Compound & Space group & Method & Heat of formation [eV/atom] \\
\hline
LaPt$_{2}$Zn$_{5}$ & Immm & r2SCAN & -0.60 \\
Al$_{2}$Pd$_{3}$Ti & P4/mmm & r2SCAN & -0.79 \\
Hg$_{2}$INaO$_{2}$ & P6$_{2}$22 & r2SCAN & -0.82 \\
LaCo2SnSb & P4/nmm & r2SCAN & -0.42 \\
AsRh$_{5}$Ti & P4/mmm & r2SCAN & -0.57 \\
CdLiRbSe$_{2}$ & I$\bar{4}$m2 & r2SCAN+rVV10 & -1.21 \\
AgHSe & Aem2 & r2SCAN+rVV10 & -0.03 \\
Br$_{5}$Fr$_{4}$K & I4/m & r2SCAN+rVV10 & -1.93 \\